Formula; Space group; System; Functional; Result
Ra3Si6O9N4; P3; -; DFT-r2SCAN; "mean Bader charge (Ra) 1.68 e; mean Bader charge (Si) 3.26 e; mean Bader charge (O) -1.66 e; mean Bader charge (N) -2.41 e"
TaNbVW; F-43m, cubic; -; DFT-r2SCAN; "colour CIELAB (L*) 78; colour CIELAB (a*) 0.00; colour CIELAB (b*) 1; colour CIELAB (C*) 1"
CoIrP; F-43m; -; DFT-r2SCAN; "interband ε2 (0.5 eV) 24; interband ε2 (0.75 eV) 13; interband ε2 (1 eV) 9.6; interband ε2 (1.25 eV) 11; interband ε2 (1.5 eV) 16; interband ε2 (2 eV) 22"
Sc4NbZn5; P4/mmm; -; DFT-r2SCAN; resistivity times mean free path along worst axis 17.6 ×10⁻¹⁶ Ω m²
C7H14CuN4S2; P21; -; r2SCAN+rVV10; "mean Bader basin volume (Cu) 11.2 Å³; mean Bader basin volume (C) 9.0 Å³; mean Bader basin volume (N) 14.2 Å³; mean Bader basin volume (H) 5.9 Å³; mean Bader basin volume (S) 29.6 Å³"
Ca₂YMoO₆; C2/m, monoclinic; -; r2SCAN+U; "field gradient Vzz (Ca) -1.78 ×10²¹ V/m²; field gradient's asymmetry (Ca) 0.58; quadrupole coupling size (Ca) 1.75 MHz; highest NQR line (Ca) 0.363 MHz; field gradient Vzz (Y) 7.18 ×10²¹ V/m²; field gradient's asymmetry (Y) 0.69"
CaScPd₆; P4/mmm, tetragonal; -; DFT-r2SCAN; "permittivity at 633 nm (ε1) 7.5; permittivity at 633 nm (ε2) 19"
Zr5In2C3; R-3m; -; DFT-r2SCAN; states at the Fermi level 0.24 per eV per atom
K₂SrMgCl₆; P2₁/c, monoclinic; -; r2SCAN+SOC; "valence spin splitting 0.00 meV; valence spin splitting coefficient α 0.00 eV Å; conduction spin splitting 0.00 meV; conduction spin splitting coefficient α 0.00 eV Å"
Nb₆CoSn₂; P-62m, hexagonal; 119Sn Mössbauer spectrum; DFT-r2SCAN; "isomer shift against CaSnO3 or SnO2 (Sn) 1.62 mm/s; quadrupole splitting (Sn) -0.94 mm/s; field gradient Vzz (Sn) 11.4 ×10²¹ V/m²; field gradient's asymmetry (Sn) 0.00"
nickelous sulfate (NiSO₄); Pmn2₁, orthorhombic; -; r2SCAN+U; magnetic moment 0.00 μB/atom
TaPt₆In; P4/mmm, tetragonal; -; DFT-r2SCAN; "mean Bader basin volume (Ta) 11.5 Å³; mean Bader basin volume (Pt) 17.1 Å³; mean Bader basin volume (In) 13.3 Å³"